PBEsol+SOC predicts that AmO$_2$ (Fm-3m) (under biaxial strain of +2.25% in the (001) plane, other dimensions fixed) (remark: doubtful) has a near-Fermi-level density of states (DOS, window half-width ≈ 0.2 eV) of 1.101 states/eV per atom.
HSE06 predicts that NbSn$_2$S$_3$Se$_3$ (R3) (at 2 GPa) (remark: doubtful: the average over energy may be far from the value at the Fermi level itself, and can even change the other way) has a near-Fermi-level density of states (DOS, window half-width ≈ 0.2 eV) of 0.175 states/eV per atom.
HSE12 predicts that Ni4PtAl3 (P4/mmm) has a near-Fermi-level density of states (DOS, window half-width ≈ 0.2 eV) of 0.246 states/eV per atom.
BLYP gives Ge$_3$Sn$_4$C$_3$ (R3m) a near-Fermi-level density of states (DOS, window half-width ≈ 0.2 eV) of 0.325 states/eV per atom.
PBEsol+SOC gives Mg6MnAs2 (P-62m) (-0.75% uniaxial strain along [0001]) a near-Fermi-level density of states (DOS, window half-width ≈ 0.2 eV) of 0.617 states/eV per atom, a largest local spin magnetic moment μ$_{spin}$ of 3.398 μ_B and a magnitude of the largest atomic orbital magnetic moment of 0.031 μ_B.
AM05 predicts that ScPd$_2$Cd (Fm-3m) has a near-Fermi-level density of states (DOS, window half-width ≈ 0.2 eV) of 0.574 states/eV per atom and a ⟨v$_F$⟩ of 6.276 10⁵ m/s.
HSE06 gives Ti$_2$GaN MAX phase a near-Fermi-level density of states (DOS, window half-width ≈ 0.2 eV) of 0.313 states/eV per atom.
WC gives TiZnGa$_2$ (P4/mmm) a near-Fermi-level density of states (DOS, window half-width ≈ 0.2 eV) of 0.280 states/eV per atom and a ⟨v$_F$⟩ of 6.781 10⁵ m/s.